Simulation summary

Pca2_1 ZrO2 (001) slab in vacuum (6 cation layers), polar axis c, at +1.5% biaxial strain, with 1 × (OH⁻ added on the positive face and H⁺ added on the negative face) per 27 Å² cell; one-shot HSE06 on r2SCAN+rVV10 orbitals and geometries (remark: not checked against measurements; rough, as the bare film leaves this phase); E_ads per charge pair put on the faces of the bare film by taking up H2O (negative if favourable): -0.450 eV
Pca2_1 HfO2 (010) slab in vacuum (6 cation layers), polar axis c, with 3 H2O taken up on each face per 26 Å² cell; one-shot HSE06 on r2SCAN+rVV10 orbitals and geometries (remark: the same calculation in r2SCAN+rVV10 missed its lab check; the bare film is only metastable); energy of adsorption on the initially bare film, per H2O (negative when energetically favoured): -1.241 eV
a free-standing (100) film of 6 cation layers cut from antipolar orthorhombic (Pbca) Hf0.5Zr0.5O2, indexed on a 10.0 × 5.2 × 5.1 Å cell, Hf and Zr in alternate planes, with 1 H2O taken up on each face per 27 Å² cell; LDA on r2SCAN+rVV10 geometries (remark: the same calculation in r2SCAN+rVV10 missed its lab check; the bare film is only metastable); energy of adsorption on the initially bare film, per H2O (negative when energetically favoured): -2.227 eV